Calculated properties

When ScMg3Ni4 (P4/mmm) is calculated with r2SCAN meta-GGA, the bulk modulus is 98 GPa. When LaCuAgZn3 (P-6m2) is calculated with r2SCAN meta-GGA, the bulk modulus is 88 GPa.